Calculated properties

| Crystal | Space group | Case | Method | Result |
|---|---|---|---|---|
| Y$_{2}$Ni$_{4}$ZnAs$_{3}$ | P$\bar{4}$m2 | - | r2SCAN | bulk modulus 136 GPa |
| Cu$_{2}$BeGeS$_{4}$ | I$\bar{4}$2m | - | r2SCAN | shear modulus 43.7 GPa; Young's modulus 113 GPa; Poisson ratio 0.29; density 4.08 g/cm³; hydrostatic bulk modulus 88.6 GPa; universal anisotropy index 0.68 |
| Rb$_{2}$U$_{2}$SnTe$_{6}$ | C2/m | - | r2SCAN+rVV10 | formation energy -0.98 eV/atom |
| C8H9BO5 | P-1 | - | r2SCAN+SOC | valence spin splitting 0.00 meV; valence spin splitting coefficient α 0.00 eV Å; conduction spin splitting 0.00 meV; conduction spin splitting coefficient α 0.00 eV Å |
| CsRbAsP2 | Fmmm | - | r2SCAN+rVV10 | electron mass (along c) 0.33 m_e; electron mass (along a) 0.73 m_e; electron mass (along b) 1.0 m_e |
| SrPt$_{4}$ZnSb | R$\bar{3}$ | - | r2SCAN | field gradient Vzz (Zn) -8.38 ×10²¹ V/m²; field gradient's asymmetry (Zn) 0.00; quadrupole coupling size (Zn) 24.7 MHz; highest NQR line (Zn) 7.42 MHz; field gradient Vzz (Sb) -32.7 ×10²¹ V/m²; field gradient's asymmetry (Sb) 0.00 |
| RbLi6IrO6 | R-3m | - | HSE06 | calculated least direct gap 1.71 eV |
| TaMoIrPt | Pmmm | 193Ir Mössbauer spectroscopy | r2SCAN | isomer shift against Ir metal (Ir) 0.77 mm/s |
| ZrIrB$_{4}$ | Pbam | - | r2SCAN | mean Bader charge (Zr) 1.90 e; mean Bader charge (Ir) -0.43 e; mean Bader charge (B) -0.37 e |
| Ca3Te2 | R-3m | - | r2SCAN+rVV10 | reflectance (450 nm) 17 %; reflectance (550 nm) 20 %; reflectance (633 nm) 18 %; reflectance (650 nm) 17 % |
| LaWMoSi$_{2}$C | Pmmm | - | r2SCAN | field gradient Vzz (La) -14.2 ×10²¹ V/m²; field gradient's asymmetry (La) 0.05; quadrupole coupling size (La) 70.5 MHz; highest NQR line (La) 15.1 MHz; field gradient Vzz (W) 40.5 ×10²¹ V/m²; field gradient's asymmetry (W) 0.71 |
| La4Au5Ge2 | P2/m | - | r2SCAN | resistivity times mean free path along worst axis 49.7 ×10⁻¹⁶ Ω m² |
| Ti$_{2}$VCo | P4/mmm | - | r2SCAN | states at the Fermi level per eV per atom of its element (Ti 3d) 0.96; states at the Fermi level per eV per atom of its element (V 3d) 0.80; states at the Fermi level per eV per atom of its element (Co 3d) 0.31 |
| Mg8RhPd2 | Immm | - | r2SCAN | formation energy -0.40 eV/atom |
| La$_{2}$Cu$_{4}$Ga$_{3}$Al | P$\bar{4}$m2 | - | r2SCAN | interband ε2 (0.5 eV) 69; interband ε2 (0.75 eV) 41; interband ε2 (1 eV) 29; interband ε2 (1.25 eV) 23; interband ε2 (1.5 eV) 18; interband ε2 (2 eV) 13 |
| Zr2Fe3Ru | P63/mmc | - | r2SCAN | unscreened plasma energy of free electrons 2.81 eV; least unscreened plasma energy over polarisations 2.40 eV; lowest plasmon 17.42 eV; plasmonic quality −ε1/ε2 at 633 nm 0.03; sunlight absorbed by an opaque piece 40 %; daylight through a 10 nm film 17 % |